When orthorhombic H2LiMnO8P2 (space group P21212, no. 18) is calculated with r²SCAN+U, the magnetic moment at the Mn site is 3.37 μ_B.
We ran r²SCAN+U on EuCo2(AsO4)2 (space group R-3) and found that its magnetic moment at the Eu site is 6.87 μ_B and its magnetic moment at the Co site is -2.61 μ_B.
We ran r2SCAN on FeCo5 (space group P-3m1) and found that its magnetic moment at the Fe site is 2.97 μ_B.
When monoclinic Cl6Cu2K2Tl (space group C2/m, no. 12) is calculated with r²SCAN+U+rVV10, the magnetic moment at the Cu site is 0.30 μ_B.